| Crystal | Symmetry | Theory | Result |
|---|---|---|---|
| monoclinic strontium neptunium nitride SrNpN₃ | C2/m | r²SCAN+SOC | hole-band spin splitting 0.00 meV; spin-splitting parameter α of the valence band 0.00 eV Å; spin-splitting energy ΔE (CB) 0.00 meV; CB spin-splitting coefficient α 0.00 eV Å |
| orthorhombic intermetallic MgAuZn | Cmcm | r2SCAN | density of states at the Fermi level with spin-orbit coupling 0.29 per eV per atom |
| orthorhombic titanium niobium oxide Ti₅Nb₂O₁₄ | Cmmm | r²SCAN+U | magnetization 0.051 T; spin polarisation at the Fermi level 95 % |
| Ba3ThF10 | Cmcm | r²SCAN+SOC | r2SCAN gap with SOC 7.25 eV |